Computed values

MgO (Fm-3m), Li on Mg's site next to N on O's site, charge +3, spin 1/2, about Cs symmetry, nucleus: Mg with 5 O at 1.95 to 2.14 Å and 1 N at 2.34 Å, 2.34 Å from the atom with the most spin, mean of 2 alike by HSE (remark: the isotropic part lacks core polarization) => smallest-magnitude principal value of the ²⁵Mg hyperfine tensor 1.40 MHz, magnesium-25 hyperfine interaction along the principal axis of second-strongest coupling 1.65 MHz, largest-magnitude ²⁵Mg A-tensor eigenvalue 2.05 MHz